| Compound | Space group | Case | Functional | Remark | Result | experimental value |
|---|---|---|---|---|---|---|
| BOCl | Pca2<sub>1</sub>, orthorhombic | - | r²SCAN+D4 | - | formation enthalpy -1.85 eV/atom | - |
| KNaSiF<sub>6</sub> | F-43m, cubic | - | DFT-r2SCAN | - | magnetization M 0.00 Bohr magnetons per atom | - |
| CsBa<sub>2</sub>Sn<sub>6</sub> | P-3m1, trigonal | (10-13)-oriented surface | DFT-PBE | - | surface energy γ 0.35 J m⁻² | - |
| Tc<sub>2</sub>Al<sub>2</sub>GeSi | P4mm, tetragonal | H interstitial | DFT-r2SCAN | - | binding energy (BE) of one additional H atom -1.13 eV; partial atomic volume of a single added H atom 3.0 Å^3; Δμ<sub>tot</sub> of the cell upon incorporation of a single H atom 0.00 Bohr magnetons | - |
| Ruddlesden-Popper Sr<sub>2</sub>TiO<sub>4</sub> | - | - | an optimally tuned hybrid (PBE-based, with a spin-orbit correction) | - | theoretical optimally tuned hybrid-functional separation between the lowest direct gap and the fundamental gap 0.16 eV | - |
| AcIn | Pm-3m, cubic | - | r²SCAN+rVV10 | - | theoretical band gap 0.00 eV | - |
| Tl<sub>3</sub>TaSe<sub>4</sub> | I-43m, cubic | - | DD-r²SCANH with spin-orbit coupling | - | theoretical band gap 2.67 eV | - |
| TiS<sub>2</sub> | P-3m1, trigonal | - | DFT-PBE | - | formation enthalpy -1.30 eV/atom | formation enthalpy -407.1 kJ/mol (hexagonal, 298 K) |
| 3C-SiC:OV⁰ with side C/C/C and strain (%) = (0, 0, −1) | - | - | VASP (PBE, k-mesh) | - | zero-phonon line (ZPL) 0.8405 eV; Huang–Rhys vibronic coupling parameter S 0.463 | - |
| HfIr<sub>2</sub>Pt | C2/m, monoclinic | (001)-oriented surface | DFT-r2SCAN | - | surface energy γ 2.29 J m⁻² | - |
| YAl<sub>2</sub>Ge<sub>2</sub> | P-3m1, trigonal | (10-12)-oriented surface | DFT-PBE | - | electron work function 4.16 eV | - |
| Mg2(acetylenedicarboxylate)(acetylenedicarboxylate)(dabco) | - | - | Our DFT code (PBE-D4) | - | energy released on binding CF<sub>4</sub> 19.5 kJ/mol; energy released on binding NF<sub>3</sub> 16.5 kJ/mol; largest included sphere diameter 6.91 angstrom; diameter of the largest free sphere (D<sub>f</sub>) 5.7 angstrom | - |
| Mg<sub>3</sub>SbAs | P3m1, trigonal | - | DFT-r2SCAN | - | formation enthalpy -0.61 eV/atom | - |
| GeO | Pnma, orthorhombic | - | DFT-HSE06 | - | theoretical band gap 2.01 eV | - |
| Ba<sub>3</sub>Ir<sub>4</sub>Sb<sub>4</sub> | I-43m, cubic | - | r²SCAN+rVV10 | - | mean atomic volume 25.3 Å3/atom | - |
| LaCo<sub>2</sub>Ga<sub>8</sub> | Pbam, orthorhombic | H interstitial | DFT-r2SCAN | - | binding energy (BE) of one additional H atom -0.52 eV; partial atomic volume of a single added H atom 3.6 Å^3; Δμ<sub>tot</sub> of the cell upon incorporation of a single H atom 0.00 Bohr magnetons | - |
| CsTaNbS4 | Cmm2 | (010) surface | DFT-r2SCAN | - | surface energy γ 0.32 J m⁻² | - |
| AgBi<sub>2</sub>O<sub>6</sub> | P2<sub>1</sub>/c, monoclinic | - | DFT-r2SCAN | - | formation enthalpy -0.66 eV/atom | - |
| BaZnBr<sub>4</sub> | I4<sub>1</sub>/a, tetragonal | gap: HSE06, wavelength: 589, thickness: 500 | r²SCAN with independent particles and HSE06's gap, at 589 nm | - | index of refraction at λ = 589 nm (if hν is below the direct bandgap) 1.88; Δn at 589 nm (for hν < direct E<sub>g</sub>) 0.013 | - |
| Ba<sub>6</sub>SrO<sub>2</sub>(O<sub>2</sub>)<sub>5</sub> | Cm, monoclinic | - | DFT-r2SCAN | - | magnetization M 0.00 Bohr magnetons per atom | - |
| NiO<sub>2</sub> | P-3m1, trigonal | - | DFT-PBE | - | formation enthalpy -0.70 eV/atom | - |
| Na7B3N3Cl7 | Pmm2 | - | DFT-r2SCAN | - | magnetization M 0.00 Bohr magnetons per atom | - |
| Th<sub>3</sub>N<sub>3</sub>Te<sub>2</sub> | I4/mmm, tetragonal | - | r²SCAN+rVV10 | - | ρ 8.99 g/cm³; energy above the convex hull of competing phases 24 meV atom⁻¹; crystal binding energy relative to isolated atoms 6.80 eV/atom | - |
| Ca<sub>2</sub>Au<sub>2</sub>Pb | P4/mbm, tetragonal | (201)-oriented surface | DFT-PBE | - | surface energy γ 0.59 J m⁻² | - |
| Rb<sub>2</sub>CdBr<sub>6</sub> | P2<sub>1</sub>/c, monoclinic | - | DFT-HSE06 | - | theoretical band gap 2.66 eV | - |
| Cs2SnF4 | I4mm | - | r²SCAN+rVV10 | - | ρ 4.53 g/cm³; energy above the convex hull of competing phases 73 meV atom⁻¹; crystal binding energy relative to isolated atoms 3.96 eV/atom | - |
| ThRu | Cmcm | - | r²SCAN+rVV10 | - | magnetization M 0.00 Bohr magnetons per atom | - |
| RuRh5AsP2 | Imm2 | - | DFT-r2SCAN | - | theoretical band gap 0.00 eV | - |
| layer of Ru<sub>3</sub>Ge on the (0001) face of ruthenium (strain +2%, temperature 285 °C) | - | - | Our DFT code (PBE) | - | normalized first moment of the d-projected DOS -1.45 eV; minimum site-exchange energy with the second layer 1.41 eV; energy of adsorption of CO on the surface -1.93 eV; C–O stretching frequency of atop CO 1992 1/cm | - |
| Rb<sub>2</sub>HfI<sub>6</sub> | P-3, trigonal | - | rev-vdW-DF2 | - | magnetization M 0.00 Bohr magnetons per atom | - |
| Tl2AgTaTe4 | I-42m | - | r²SCAN+rVV10 | - | mean atomic volume 31.6 Å3/atom | - |
| as-grown Si:Ga (Ga concentration 10^18.7 cm⁻³, growth at 900 °C) | - | - | VASP (PBEsol) | in holes, at the solubility limit | doping limit in cm⁻³ (log10) 19.88 | - |